We ran collision-limit rate theory on ωB97M-V//ωB97X-D3(BJ) on the gas-phase ligand exchange TaF5 + Zn(C2H5)2 → Ta(C2H5)F4 + Zn(C2H5)F (remark: not checked against measurements; no saddle was found, and the real rate may be far lower) and found that its common logarithm of an upper bound on the second-order rate coefficient in cm³ molecule⁻¹ s⁻¹ at 100 °C in the infinite-pressure limit is -15.2, its common logarithm of an upper bound on the second-order rate coefficient in cm³ molecule⁻¹ s⁻¹ at 200 °C in the infinite-pressure limit is -13.9, its common logarithm of an upper bound on the second-order rate coefficient in cm³ molecule⁻¹ s⁻¹ at 300 °C in the infinite-pressure limit is -13.0 and its common logarithm of an upper bound on the second-order rate coefficient in cm³ molecule⁻¹ s⁻¹ at 400 °C in the infinite-pressure limit is -12.3.
We ran HSE06 (partly with r2SCAN force constants) + T-matrix and Boltzmann transport on C on O's site in bixbyite In2O3 (Ia-3) (charge -1, 1 unpaired electron, no free-carrier scattering) (remark: the same calculation in r2SCAN missed its lab check on dopants that give free carriers; the defect's scattering is probably a little low; leaves out scattering by the defect's spin or reorientation; the change in the bonds probably reaches beyond the atoms calculated) and found that its κL at 300 K with 1 × 10¹⁷ defects/cm³ is 12.8 W/m·K, its κL at 300 K with 1 × 10¹⁸ defects/cm³ is 12.7 W/m·K, its phononic thermal conductivity at 300 K with 1 × 10¹⁹ defects per cubic centimetre is 12.6 W/m·K, its 300 K lattice thermal conductivity at a defect density of 1E20 cm-3 is 11.5 W/m·K and its lattice part of the thermal conductivity at 300 K with 1 × 10²¹ defects per cm³ is 7.88 W/m·K.
We ran r2SCAN+rVV10 on HBr on clean Ni(111) (coverage 1.20 per nm², reacted: split into Br (on Ni) and H (on Ni), 1 Br-H bond opened) (remark: this method missed its lab check; other products may be lower) and found that its adsorption energy of the reacted state relative to the gas-phase molecule (negative if exothermic) is -2.46 eV.
We ran r2SCAN with half a core hole on an O atom (neighbours In at 2.13 Å (which has 5 O), Ga at 2.16 Å (5 O), In at 2.22 Å (5 O), In at 2.27 Å (5 O)) in amorphous In-Ga-Zn oxide (In:Ga:Zn = 3:1:1) (defect-free, quenched sample 2, 1 eV broadening, energy scale calibrated to ZnO's measured peak) (remark: such values missed their lab check; a learned potential made the glass) and found that its E_onset (O K-edge, σ = 0.25 Mb) is 531.22 eV, its O K-edge absorption centroid position in the 528–548 eV window is 538.23 eV, its position of the 1st of 3 absorption peaks at the O K edge is 533.3 eV, its photon energy of O K-edge absorption peak 2 of 3 is 536.3 eV and its E_peak (O K-edge absorption, peak 3 of 3) is 539.7 eV.